crystal & space group & system & observed & theory & remark & result \\
\hline
Cd$_{5}$OTe$_{4}$ & I$\bar{4}$m2 & -2.4% uniaxial strain along [001] & - & r2SCAN & - & mean transverse strain 0.851 % \\
Ti$_{2}$TaAlIr$_{4}$Ru$_{8}$ & Fmm2 & - & - & MACE-MPA-0 (machine-learned potential) & - & lowest optical phonon at the zone centre (negative if imaginary) 59.73 cm⁻¹ \\
C$_{8}$H$_{6}$O$_{2}$ & P2$_{1}$/c & - & - & r2SCAN+D3(BJ) & doubtful: the cell may not be fully relaxed & bulk modulus 9 GPa \\
RuCu$_{2}$Al$_{3}$ & P$\bar{3}$m1 & - & - & vdW-DF-cx & - & density of states within about 0.2 eV of the Fermi level 0.306 states/eV per atom \\
ordered BaGeAs$_{0.5}$P$_{1.5}$ & C2 & +1.6% uniaxial strain along [001] & - & M11 & - & calculated band gap 4.62 eV \\
Cu$_{2}$ZrS$_{3}$ & P2$_{1}$/m & - & - & LDA & doubtful: it relaxed to a cell whose proportions differ from the given one's by over 8% & hole mass (harmonic mean over directions) 0.941 m_e \\
TaNb2WS8 & P-6m2 & - & - & rev-vdW-DF2 & - & formation energy -1.13 eV per atom \\
TaFe2 & Fd-3m & - & - & HSE06 & - & lowest optical phonon at the zone centre (negative if imaginary) 112.0 cm⁻¹ \\
Hf$_{3}$AlN$_{2}$ & Immm & - & - & vdW-DF-cx & - & density of states within about 0.2 eV of the Fermi level 0.301 states/eV per atom \\
Mg$_{2}$MnN$_{3}$ & P$\bar{1}$ & - & - & PBEsol & - & lattice constant a 5.069 Å; lattice constant b 5.311 Å; lattice constant c 5.901 Å; density 3.481 g/cm³; mean distance to the nearest neighbour 1.845 Å; shortest distance from N to its first shell of neighbours 1.680 Å \\
ordered Mg$_{0.25}$Cd$_{0.75}$Se$_{0.25}$Te$_{0.75}$ & P3m1 & - & - & r2SCAN & - & volume 33.2 Å³ per atom \\
MnTe$_{2}$ & Cmce & +0.8% biaxial strain in the (001) plane & unstrained MnTe2 (pyrite, Pa-3): ordered moment = 5 μB (for Mn) & LDA & - & density of states within about 0.2 eV of the Fermi level 0.717 states/eV per atom; spin polarisation near the Fermi level -47.56 %; largest spin moment on one atom 2.326 μB; energy relative to the unstrained cell 0.802 meV/atom; mean in-plane stress, positive in tension 0.670 GPa \\
As$_{2}$Sb$_{2}$Te$_{3}$ & R$\bar{3}$m & - & - & optB88-vdW & doubtful: it includes the strain energy of another functional's geometry & formation energy -0.02 eV per atom \\
Zr$_{2}$Te & Cmcm & -1.5% biaxial strain in the (010) plane & - & r2SCAN & - & volume 22.0 Å³ per atom \\
La$_{3}$SnN$_{2}$ & I4/mmm & - & - & PET-OMat-S (machine-learned potential) & - & formation energy -1.14 eV per atom \\
InS & P-3m1 & - & - & HSE06+D3 & - & elastic constant C33 19.95 GPa; elastic constant C44 6.37 GPa; Poisson's ratio (Hill average) 0.260 \\
Mn$_{2}$MoSeTe$_{5}$ & Cm & - & - & rVV10 & doubtful & formation energy -0.10 eV per atom \\
WTiSi2 & Pmn21 & - & - & r2SCAN & - & volume 14.4 Å³ per atom \\
RbMgP & P4/nmm & - & - & r2SCAN & - & bulk modulus 29 GPa \\
GeC & R3m & - & - & r2SCAN & - & volume 11.9 Å³ per atom \\
BaSrRhH$_{5}$ & Imm2 & - & - & MS2 & - & hole mass (harmonic mean over directions) 1.921 m_e \\
Be$_{3}$Zn$_{4}$S$_{5}$Se$_{2}$ & R3m & - & - & r2SCAN & - & formation energy -0.98 eV per atom \\
WNi$_{3}$ & Pmmn & - & - & HSE06 & - & elastic Debye temperature 427.5 K \\
Ag$_{3}$AlGa$_{2}$S$_{6}$ & P31m & P31m order with 67% unlike pairs & - & SevenNet-l3i5 (machine-learned potential) & - & volume 19.3 Å³ per atom \\